Computed values

| formula | space group | system | method | remark | result |
|---|---|---|---|---|---|
| Cd2Hg2ZnSe3S2 | Cm | (100) in-plane biaxial strain of +2% | evGW0@r2SCAN | - | calculated E_gap 0.84 eV |
| Sb4GaAs5 | I-4 | - | PET-OMat-S (machine-learned potential) | - | enthalpy of formation 0.12 eV atom⁻¹ |
| C12H10P2Te2 | P1 | - | LDA | - | conduction-band effective mass 2.90 m₀ |
| TiNi4Al5 intermetallic | P4/mmm | - | HSE12 | - | calculated E_gap 0.00 eV |
| Be2CdHgSe4 (beryllium cadmium mercury selenide) | I-42m | - | HSEsol | - | calculated E_gap 1.97 eV |
| Ta4Mo3 intermetallic | I4/mmm | ε_[100] = -1%, uniaxial | r2SCAN-L | - | volume per atom 17.0 Å3/atom |
| thortveitite (scandium disilicate) | - | at 5 GPa | HSE06 | - | maximum distance from Si to its first-shell neighbors 1.624 angstrom; volume strain εV -2.737 % |
| In2Ni3As (indium nickel arsenide) | R-3m | - | PBEsol+DMFT | - | largest lasting magnetic moment of any d shell in the paramagnetic regime 0.055 μB; largest instantaneous d-shell magnetic moment 0.965 μB; m*/m_band 1.269 |
| Cd5HgSTe5 | Pmm2 | - | HSE06 | - | conduction-band effective mass 0.09 m₀ |
| SrPdH6 | R-3m | - | PBEsol | without LO-TO splitting | ω_max(Γ) 1971 cm⁻¹ |
| InGaAl3Sb5 (indium gallium aluminum antimonide) | Cm | (001) in-plane biaxial strain of +0.8% | GAM | - | volume per atom 32.7 Å3/atom |
| C6H4F8N2O6 | P-1 | at 1 GPa | HSE06+D3 | - | a-axis lattice constant 4.885 angstrom; unit-cell parameter b 6.208 angstrom; lattice constant c 8.810 angstrom; density 2.234 g/cm³; average distance from each atom to its closest neighbor 1.259 angstrom; shortest H nearest-neighbour distance 1.088 angstrom |